DFT results

Formula & Space group & Case & Method & Remark & Result & experiment \\
\hline
CaNiO2 & P4/mmm, No. 123 & - & PBEsol+SOC & - & DOS within ~0.2 eV of E_F 0.616 states/eV per atom; largest magnitude of the atomic orbital moment μ_L 0.058 μB & - \\
Mg4LaGa3 & P4/mmm & - & MS1 & - & DOS within ~0.2 eV of E_F 0.360 states/eV per atom & - \\
MgSc2O & R-3m & - & hybrid DFT (HSE06) & - & DOS within ~0.2 eV of E_F 0.444 states/eV per atom; mean carrier speed at the Fermi energy 3.922 10⁵ m/s; G_H 47.45 GPa; Young's modulus (Voigt–Reuss–Hill average) 119.4 GPa; C11 185.6 GPa; C12 37.00 GPa & - \\
VNi3Se4 & P-42m, No. 111 & +2% biaxial strain in the (001) plane, other dimensions held & hybrid DFT (HSE06) & - & DOS within ~0.2 eV of E_F 0.737 states/eV per atom; ΔE vs. the undeformed cell 3.547 meV atom⁻¹; mean in-plane stress σ_∥ (positive = tensile) 1.205 GPa & - \\
MnP-type MoAs & Pnma & +0.75% uniaxial strain along [010] & HSEsol & - & DOS within ~0.2 eV of E_F 0.339 states/eV per atom; ΔE vs. the undeformed cell 0.578 meV atom⁻¹; tension-positive uniaxial stress 1.694 GPa & - \\
BaMoF6 & R-3 & +2.25% shear strain between [11-20] and [0001] & DFT (r2SCAN) & doubtful: the average over energy may be far from the value at the Fermi level itself, and can even change the other way & DOS within ~0.2 eV of E_F 0.997 states/eV per atom & - \\
Mn3CoGa4 & P4/mmm & - & DFT (r2SCAN) & doubtful & DOS within ~0.2 eV of E_F 0.507 states/eV per atom; DOS spin polarization near E_F -25.23 %; largest local magnetic moment (spin contribution) 3.429 μB & - \\
Zr2BiAs & R-3m, No. 166 & - & DFT (PBEsol) & - & DOS within ~0.2 eV of E_F 0.440 states/eV per atom; mean carrier speed at the Fermi energy 3.755 10⁵ m/s; G_H 52.22 GPa; Young's modulus (Voigt–Reuss–Hill average) 134.2 GPa; C11 164.5 GPa; C12 57.88 GPa & - \\
AgSb2Se4 & R-3m, No. 166 & on the lattice of AgSb2Te4 & SCAN+rVV10 & - & DOS within ~0.2 eV of E_F 0.462 states/eV per atom & - \\
V4CuNi3 & Fmm2, No. 42 & - & DFT (PBEsol) & - & DOS within ~0.2 eV of E_F 1.124 states/eV per atom & - \\
B2 CoSi & - & -4.5% biaxial strain in the (001) plane & DFT (LDA) & - & DOS within ~0.2 eV of E_F 0.720 states/eV per atom; mean carrier speed at the Fermi energy 3.119 10⁵ m/s; DOS spin polarization near E_F 8.45 %; largest local magnetic moment (spin contribution) 0.288 μB & - \\
Hf2TiRu & P4/mmm, No. 123 & - & DFT (r2SCAN) & - & DOS within ~0.2 eV of E_F 1.181 states/eV per atom; mean carrier speed at the Fermi energy 3.026 10⁵ m/s; G_H 67.19 GPa; Young's modulus (Voigt–Reuss–Hill average) 174.4 GPa; C11 268.0 GPa; C12 81.97 GPa & - \\
VPt3Zn2 & P4/mmm & +1.6% biaxial strain in the (001) plane, other dimensions held & DFT (r2SCAN) & - & DOS within ~0.2 eV of E_F 0.535 states/eV per atom; ΔE vs. the undeformed cell 10.47 meV atom⁻¹; mean in-plane stress σ_∥ (positive = tensile) 7.011 GPa & - \\
ZrCo2Ga Heusler alloy & - & -2% biaxial strain in the (001) plane & DFT (PBEsol) & - & DOS within ~0.2 eV of E_F 0.611 states/eV per atom; mean carrier speed at the Fermi energy 2.591 10⁵ m/s; DOS spin polarization near E_F 39.49 %; largest local magnetic moment (spin contribution) 0.504 μB; magnetocrystalline anisotropy K per atom (K > 0 for an easy axis) -0.002 meV atom⁻¹; magnetocrystalline anisotropy energy density (positive for an easy axis) -0.021 MJ/m³ & - \\
Sr2MnReO6 & Fm-3m, No. 225 & - & optB86b-vdW+U & doubtful & DOS within ~0.2 eV of E_F 0.403 states/eV per atom; DOS spin polarization near E_F -48.22 %; largest local magnetic moment (spin contribution) 4.404 μB & - \\
Pt5Sn2 & P4/mmm & +1% uniaxial strain along [110] & rev-vdW-DF2 & - & DOS within ~0.2 eV of E_F 0.208 states/eV per atom & - \\
VPd2 & Immm & +2% biaxial strain in the (010) plane, other dimensions held & rev-vdW-DF2 & - & DOS within ~0.2 eV of E_F 0.891 states/eV per atom; mean carrier speed at the Fermi energy 3.756 10⁵ m/s & - \\
Mg3Pd4Al2 & P-3m1 & - & vdW-DF-cx & - & DOS within ~0.2 eV of E_F 0.347 states/eV per atom & - \\
fluorite-type FeSi2 & - & +3% shear strain between [110] and [001] & DFT (PBEsol) & - & DOS within ~0.2 eV of E_F 0.863 states/eV per atom; mean carrier speed at the Fermi energy 4.051 10⁵ m/s; ΔE vs. the undeformed cell 1.383 meV atom⁻¹; shearing stress 1.162 GPa & - \\
RhPt8 & I4/mmm, No. 139 & -0.75% uniaxial strain along [001] & DFT (PBEsol) & - & DOS within ~0.2 eV of E_F 1.834 states/eV per atom; ΔE vs. the undeformed cell 0.394 meV atom⁻¹; tension-positive uniaxial stress -1.301 GPa & - \\
URuGa & P-62m, No. 189 & +0.75% uniaxial strain along [0001] & DFT (r2SCAN) & - & DOS within ~0.2 eV of E_F 1.055 states/eV per atom; DOS spin polarization near E_F 31.84 %; largest local magnetic moment (spin contribution) 1.978 μB & - \\
BaYb2NiO5 & Immm & - & DFT (PBEsol) & 4f moments left out & DOS within ~0.2 eV of E_F 0.300 states/eV per atom; DOS spin polarization near E_F -67.36 %; largest local magnetic moment (spin contribution) 0.880 μB & - \\
L12 VRh3 & - & -0.8% biaxial strain in the (001) plane & hybrid DFT (HSE06) & doubtful: the average over energy may be far from the value at the Fermi level itself, and can even change the other way & DOS within ~0.2 eV of E_F 0.363 states/eV per atom & - \\
Y3Pd2Mg & P4/mmm, No. 123 & on the lattice of Y3Pd2Al & optB86b-vdW & - & DOS within ~0.2 eV of E_F 0.747 states/eV per atom & - \\
ordered Ta1.5Nb1.5W & Imm2, No. 44 & at 12 GPa & DFT (r2SCAN) & - & DOS within ~0.2 eV of E_F 0.957 states/eV per atom & - \\
Sr2MgRhO6 & R-3, No. 148 & - & v2-sregTM & doubtful: a missing or small moment may come from starting with too little spin, or none & DOS within ~0.2 eV of E_F 0.748 states/eV per atom & - \\
L10 FeNi & P4/mmm, No. 123 & - & DFT (LDA) & - & DOS within ~0.2 eV of E_F 0.658 states/eV per atom; mean carrier speed at the Fermi energy 4.368 10⁵ m/s; DOS spin polarization near E_F -28.24 %; largest local magnetic moment (spin contribution) 2.495 μB & Fe0.5Ni0.5 (alloy, Fm-3m): ordered moment 2.6 μB (for Fe, neutron diffraction and magnetometry) \\
NbWRu2Rh2 & Imm2, No. 44 & - & hybrid DFT (HSE06) & - & DOS within ~0.2 eV of E_F 0.809 states/eV per atom & - \\
HfTiCoIn & P4mm, No. 99 & - & DFT (LDA) & - & DOS within ~0.2 eV of E_F 1.232 states/eV per atom; mean carrier speed at the Fermi energy 1.918 10⁵ m/s; largest local magnetic moment (spin contribution) 0.000 μB & - \\
BaAg2GeSe4 & I-42m & on the lattice of BaAg2SiSe4 & DFT (PBEsol) & - & DOS within ~0.2 eV of E_F 0.015 states/eV per atom & - \\
Ti2TaS2Se4 & P3m1, No. 156 & on the lattice of Ti2VS2Se4 & HSE06+D3(BJ) & - & DOS within ~0.2 eV of E_F 0.200 states/eV per atom & - \\
WTe2 & Cmce, No. 64 & on the lattice of MnTe2 & r2SCAN+rVV10 & - & DOS within ~0.2 eV of E_F 0.404 states/eV per atom & - \\